Calculated properties

[ωB97M-V//ωB97X-D3(BJ)] gaseous SbHCl, name: chlorohydridoantimony: Sb 5p weight in the hole orbital created by vertical ionization = 87 %, Cl 3p weight in the hole orbital created by vertical ionization = 11 %, root-mean-square orbital radius r_rms of the electron removed by vertical ionization = 1.8 Å